| Compound | Space group | Case | Theory | Remark | Calculated widest gap near the Fermi level [eV] |
|---|---|---|---|---|---|
| LiYS₂ | R3̄m | Ti substitutional on Y, 25% Ti doping | PBE+U | doubtful | 1.580 |